With HSEsol, we obtain for a (001)-oriented surface of MgZr2N3 (Pnma) (film thickness 14.3 Å) a work function of 2.4 eV.

With v2-sregTM, we obtain for an atomically thin sheet of InSbTe2 (remark: doubtful) a density of states within about 0.4 eV of the Fermi level of 0.304 states/eV per atom.

Calculations on TaMo3SeS5Te2 (Cm) with HSE06+D3(BJ) (remark: doubtful: it includes the strain energy of another functional's geometry) yield an energy of mixing from TaMo3Se6Te2 and TaMo3S6Te2 in the Cm structure of -7.700 meV/atom.

Calculations on Y3ScIn2N6 (Pmmm) with r2SCAN yield a bulk modulus of 177 GPa.

Calculations on a chlorine atom occupying a selenium lattice site (ClSe) (site 7 of 7) in Sn3PtSSe7 (P1) (1/14 substitution) with r2SCAN+rVV10 yield a substitution energy of -0.6 eV.

With HSE06+D3, we obtain for an atomically thin sheet of Sn3Ge2S2Se8 (Cm) (2-layer) a calculated smallest direct gap of 1.063 eV.

With OFR2, we obtain for Mg substituting for Al in NiAs-type AlP (P63/mmc) (1 in 18) a density of states within about 0.4 eV of the Fermi level of 0.255 states/eV per atom.

With r2SCAN, we obtain for a neutral arsenic monovacancy (VAs) in KAsS3 (P21) (supercell of 30 atoms) a net spin moment of the cell of 1 μB and a largest spin moment on one atom of 0.255 μB.